We ran PBEsol on Na₃NbO₈ [I-42m] (remark: without LO-TO splitting) and found that its highest-frequency Γ mode without LO–TO splitting is 884 cm^-1.